Simulation summary

1. Fr6H2BrF3 [Cm]: PET-MAD-S 1.6 (machine-learned potential) (remark: doubtful: the cell and its end members may not have kept one structure) energy of mixing from Fr3HF2 and Fr3HBr2 in the P-3m1 structure 20.23 meV/atom